Calculations on KAgPtF<sub>6</sub> [P-31c] with r2SCAN meta-GGA yield an average electron effective mass of 2.00 m_e.
Calculations on Mg<sub>2</sub>Rh<sub>3</sub>Ga [P-3m1] with r2SCAN meta-GGA yield a rhodium 4d density of states at the Fermi energy per eV per rhodium atom of 0.46, a gallium 4s density of states at the Fermi energy per eV per gallium atom of 0.041 and a gallium 4p density of states at the Fermi energy per eV per gallium atom of 0.28.
With r2SCAN meta-GGA, we obtain for Nd6TcO12 [R-3] a m<sub>e</sub>* in the ab plane of 9.0 m_e and an electron effective mass along [001] of 5.7 m_e.
With r2SCAN meta-GGA, we obtain for 193Ir Mössbauer spectroscopy of Y<sub>3</sub>Ir<sub>2</sub>Pd [P4/mmm] a chemical isomer shift of Ir relative to iridium metal of 1.56 mm/s.
Calculations on AmCl<sub>3</sub> (americium trichloride) [P6<sub>3</sub>/m] with r2SCAN meta-GGA yield an Am 6d electron count per atom (filled states) of 1.7, an Am 5f electron count per atom (filled states) of 6.2, a centroid of the occupied Am 5f PDOS (E<sub>VBM</sub> = 0) of -0.80 eV, a Cl 3p electron count per atom (filled states) of 5.3 and a centroid of the occupied Cl 3p PDOS (E<sub>VBM</sub> = 0) of -2.47 eV.
Calculations on Ba<sub>4</sub>AgBi<sub>3</sub>O<sub>12</sub> [Im-3m] with r2SCAN meta-GGA yield a Bi 6p electron count per atom (filled states) of 1.1, an occupied Bi 6p band centre relative to E<sub>F</sub> of -4.74 eV, an O 2p electron count per atom (filled states) of 5.1 and an occupied O 2p band centre relative to E<sub>F</sub> of -2.56 eV.
With r2SCAN meta-GGA, we obtain for V12Au3Si [Pmmm] an average Bader charge of V of 0.63 e, an average Bader charge of Au of -2.03 e and an average Bader charge of Si of -1.45 e.
Calculations on Mg<sub>3</sub>AgAu<sub>2</sub> [P-3m1] with r2SCAN meta-GGA yield an abs. cross section per particle volume (small sphere in water, 400–700 nm) of 8.4 μm²/μm³ and an abs. cross section per particle volume (small sphere in water, 700–1350 nm) of 2.5 μm²/μm³.